At the r2SCAN meta-GGA level, Mg2Zr2Pd3 (#160) shows a color coordinate L* of 76, a CIELAB a* of -3, a CIELAB yellow-blue coordinate b* of 8 and a colour coordinate C* (CIELAB) of 9. According to r²SCAN + SOC, Rb3K2AuBi2 (#166) has a VB spin splitting of 0.00 meV, a valence-band spin-splitting coefficient α of 0.00 eV Å, a CB spin splitting of 0.00 meV and a k-linear conduction-band spin-splitting coefficient of 0.00 eV Å. According to r2SCAN meta-GGA, NiAg2Zn5 (#139) has a reflectance at 450 nm of 60 %, a reflectance at 550 nm of 57 %, a reflectance at 633 nm of 57 % and a reflectance at 650 nm of 58 %. At the r2SCAN meta-GGA level, the 119Sn Mössbauer spectrum of YGaSn (#156) shows a Sn isomer shift relative to CaSnO3 or SnO2 of 1.80 mm/s, a quadrupole splitting (QS) at the Sn site of 0.24 mm/s, a main component Vzz of the EFG tensor at Sn of -2.85 ×10²¹ V/m² and a ηQ(Sn) of 0.00. At the r2SCAN meta-GGA level, Y2CoPt3Al4 (P-4m2) shows a ⟨q_Bader⟩(Y) of 1.81 e, a ⟨q_Bader⟩(Co) of -1.18 e, a ⟨q_Bader⟩(Pt) of -3.23 e and a ⟨q_Bader⟩(Al) of 1.81 e. According to r2SCAN meta-GGA, ordered PdIn0.75Ga0.25 (#146) has a formation energy from the elements of -0.57 eV per atom. According to r2SCAN meta-GGA, Ca3Mg7Al2 (#166) has a formation energy from the elements of -0.09 eV per atom. At the r²SCAN+rVV10 level, K2Ag2ThS4 (#12) shows a ⟨q_Bader⟩(K) of 0.82 e, a ⟨q_Bader⟩(Ag) of 0.28 e, a ⟨q_Bader⟩(Th) of 2.32 e and a ⟨q_Bader⟩(S) of -1.13 e. At the r2SCAN meta-GGA level, Ba2Mg3AgSn4 (#115) shows a color coordinate L* of 73, a CIELAB a* of -2, a CIELAB yellow-blue coordinate b* of -8 and a colour coordinate C* (CIELAB) of 8. At the r2SCAN meta-GGA level, TiCuZn6 (Amm2) shows a formation energy from the elements of -0.09 eV per atom. At the r2SCAN meta-GGA level, ScPdZn2 (#225) shows a free-carrier plasma energy without interband screening of 5.30 eV, a lowest plasmon energy of 12.79 eV, a plasmonic figure of merit −ε′/ε″ at 633 nm of 0.56, a fraction of incident sunlight absorbed by an opaque specimen of 43 %, a visible light transmittance of a 10 nm film of 41 % and an average interband ε₂ between 800 and 2500 nm of 18. According to r2SCAN meta-GGA, HfAuGa (#187) has a PDOS(EF) of hafnium 5d orbitals per eV per atom of Hf of 0.63, a PDOS(EF) of gold 5d orbitals per eV per atom of Au of 0.088, a PDOS(EF) of gallium 4s orbitals per eV per atom of Ga of 0.007 and a PDOS(EF) of gallium 4p orbitals per eV per atom of Ga of 0.099. At the r2SCAN meta-GGA level, ordered Mg0.2Zn0.8Rh (#123) shows a real permittivity ε′ at 633 nm of -1.7 and an Im(ε) at 633 nm of 9.8. At the r2SCAN meta-GGA level, Hf4SiC2As (#187) shows a compression modulus of 174 GPa. At the r2SCAN meta-GGA level, Co4Ga (#2) shows a PDOS(EF) of cobalt 3d orbitals per eV per atom of Co of 0.73, a PDOS(EF) of gallium 4s orbitals per eV per atom of Ga of 0.053 and a PDOS(EF) of gallium 4p orbitals per eV per atom of Ga of 0.22. At the r2SCAN meta-GGA level, V3CrMn (#63) shows a magnetic moment at the Cr site of 1.36 μ_B and a magnetic moment at the Mn site of 1.69 μ_B.